First-principles data

[r2SCAN] diamond-cubic Ge [Fd-3m], B-Li pair (B_{Ge}–Li_{i}), at the measured lattice, charge 0, C3v symmetry, local vibrational mode: the 3rd highest of 4, 2-fold degenerate (remark: may depend on the cell's size and k-points): proportion of the vibrational mode's kinetic energy localised on the lithium of the defect = 0.86, fraction of the mode's kinetic energy on a Ge atom 2.53 Å from the defect's Li atom (largest fraction among 3 such atoms) = 0.03, squared amplitude of the normalized mass-weighted eigenvector on a Ge atom 2.53 Å from the defect Li, 2nd largest of 3 such values = 0.03, kinetic energy fraction of the mode localised on the 3rd largest contributor of the 3 Ge neighbours at 2.53 Å from the defect Li = 0.03
[rev-vdW-DF2] Mo(NH3)P(PF3)2* decomposition to Mo(NH3)(PF3)2* + P* over Mo/N-terminated β-Mo2N(001) (remark: this method missed its lab check; only an estimate, as no saddle converged): activation energy from the adsorbed reactant = 0.23 eV